First-principles data

WMo3 in Immm by PBEsol => near-Fermi-level density of states (DOS, window half-width ≈ 0.4 eV) 0.608 states/eV per atom, maximum phonon frequency at Γ (simulation cell) 270.0 cm-1
Sr4Cd4SiGe3 in I4mm by r2SCAN+SOC => near-Fermi-level density of states (DOS, window half-width ≈ 0.4 eV) 0.199 states/eV per atom